DFT results

DFT-r2SCAN gives HfPd₇Sb₂ (I4/mmm) a ⟨q_Bader⟩(Hf) of 1.86 e, a ⟨q_Bader⟩(Pd) of -0.41 e and a ⟨q_Bader⟩(Sb) of 0.52 e.
DFT-r2SCAN gives Mo₄Si₃Ta (I4/mcm) an electronic density of states N(EF) with SO coupling of 0.59 per eV per atom.
DFT-r2SCAN predicts that Sr2Ag3In4Ge (P-4m2) has a Ge 4s orbital occupancy per atom of 1.5, a barycentre of the filled part of the Ge 4s band referenced to the Fermi energy of -8.31 eV, a Ge 4p orbital occupancy per atom of 3.0 and a barycentre of the filled part of the Ge 4p band referenced to the Fermi energy of -3.03 eV.
r2SCAN+rVV10 predicts that Cl₆CsSmSr (P3̄1c) has a hole effective mass mh* in the (001) plane of 16 m_e and a mh* along c of 6.6 m_e.